| compound | space group | functional | extinction ratio of the wire-grid polariser at a wavelength of 193 nm [dB] | wire-grid transmission for the passed polarisation at 193 nm [%] |
|---|---|---|---|---|
| cubic Ba2GaNbO6 | Fm-3m | Meep, on r²SCAN with the gap of HSE06 | 41.4 | 28 |